| compound | space group | case | theory | remark | result | lab value |
|---|---|---|---|---|---|---|
| Hf3Zr2S10 | C2/m | - | PBE+D3(BJ) | - | hole effective mass mh* harmonically averaged over directions 0.647 m_e | - |
| Ca₂O₈P₂Sr | R-3m | - | GGA-PBEsol | doubtful | hole effective mass mh* harmonically averaged over directions 1.861 m_e | - |
| Mg4CBr4 | I4/mmm | at 3 GPa | r²SCAN | doubtful | hole effective mass mh* harmonically averaged over directions 0.544 m_e | - |
| NiO (nickel oxide) | R-3m | - | PBEsol+U | doubtful | hole effective mass mh* harmonically averaged over directions 0.908 m_e | NiO (rocksalt, Fm-3m): hole mass 6 m_e |
| Ba₂BiTaO₆ (barium bismuth tantalum oxide) | R-3 | +1% (0001) biaxial strain | GGA-PBE | doubtful | hole effective mass mh* harmonically averaged over directions 0.429 m_e | - |
| Hf₃ZrO₈ (hafnium zirconium oxide) | Pmm2 | - | GGA-PBE | doubtful | hole effective mass mh* harmonically averaged over directions 1.216 m_e | - |
| O₈ScSi₂Ta | I-4m2 | - | GGA-PBEsol | doubtful | hole effective mass mh* harmonically averaged over directions 2.491 m_e | - |
| InAlO3 | R32 | -3.6% biaxial strain in the (10-10) plane, other dimensions held | GGA-PBE | doubtful | hole effective mass mh* harmonically averaged over directions 1.498 m_e | - |
| ilmenite-type GeMgO₃ | - | - | GGA-PBE | doubtful | hole effective mass mh* harmonically averaged over directions 2.053 m_e | - |
| Mg2SnSiO6 | R3 | - | r²SCAN | doubtful | hole effective mass mh* harmonically averaged over directions 2.101 m_e | - |
| Li5SbO | F-43m | - | GGA-PBE | - | hole effective mass mh* harmonically averaged over directions 0.257 m_e | - |
| PbSnI6 | R3 | - | rev-vdW-DF2 | - | hole effective mass mh* harmonically averaged over directions 0.930 m_e | - |
| Li3AsO4 | Pmn21 | +0.5% biaxial strain in the (001) plane | GGA-PBE | - | hole effective mass mh* harmonically averaged over directions 3.040 m_e; E(ε) − E(0) 0.147 meV/atom; mean in-plane normal stress in the tension-positive convention 0.704 GPa | - |
| Zn4S3Se | Pm | - | LDA | - | hole effective mass mh* harmonically averaged over directions 0.351 m_e | - |
| anatase (O₂Ti) | - | - | GGA-PBEsol | - | hole effective mass mh* harmonically averaged over directions 1.403 m_e | hole mass 0.8 m_e (anatase, 298 K) |
| MgZn4O5 | R3m | +1% biaxial strain in the (10-10) plane | GGA-PBEsol | - | hole effective mass mh* harmonically averaged over directions 0.521 m_e; E(ε) − E(0) 1.276 meV/atom; mean in-plane normal stress in the tension-positive convention 1.864 GPa | - |
| ZnCdSe₂ (zinc cadmium selenide) | P3m1 | +3.6% (0001) biaxial strain | r²SCAN | - | hole effective mass mh* harmonically averaged over directions 0.282 m_e | - |
| WMo3O12 | Pm | -1.2% uniaxial strain along [100] | rev-vdW-DF2 | - | hole effective mass mh* harmonically averaged over directions 1.732 m_e; E(ε) − E(0) 1.164 meV/atom; uniaxial stress (tension positive) -2.328 GPa | - |
| InGaS₂ (indium gallium sulfide) | - | ultrathin sheet | GGA-PBEsol | doubtful | hole effective mass mh* harmonically averaged over directions 3.098 m_e | - |
| In₂GaAlS₆ (indium gallium aluminum sulfide) | R3 | - | GGA-PBE | - | hole effective mass mh* harmonically averaged over directions 0.671 m_e | - |
| ScAlO₃ (scandium aluminum oxide) | C2/c | under an applied pressure of 4 GPa | TPSS | - | hole effective mass mh* harmonically averaged over directions 0.912 m_e | - |
| Cd3ZnS3Se | Pm | +1.5% uniaxial strain along [010] | GGA-PBEsol | - | hole effective mass mh* harmonically averaged over directions 0.325 m_e; E(ε) − E(0) 0.813 meV/atom; uniaxial stress (tension positive) 0.795 GPa | - |
| NaAg3Cl4 | P-43m | - | GFN1-xTB (tight binding) | - | hole effective mass mh* harmonically averaged over directions 2.119 m_e; isotropic shear modulus μ (Hill approximation) 2.95 GPa; Hill-averaged Young's modulus 8.58 GPa; C11 32.57 GPa; C12 29.29 GPa | - |
| Sr2HfZrO6 | P4/mbm | - | GGA-PBE | doubtful | hole effective mass mh* harmonically averaged over directions 2.507 m_e | - |